Calculated properties

Within MACE-MPA-0 (machine-learned potential), Ni<sub>7</sub>PdSi<sub>8</sub> (Pm, monoclinic) (+1% biaxial strain parallel to (010)) is found to have an energy relative to the unstrained cell of 1.008 meV/atom and a mean in-plane stress, positive in tension of 1.309 GPa.
Within MACE-MPA-0 (machine-learned potential), TiWO5 (Amm2) (+3% biaxial strain in the (010) plane, other dimensions held) is found to have an energy relative to the unstrained cell of 32.23 meV/atom and a mean in-plane stress, positive in tension of 11.88 GPa.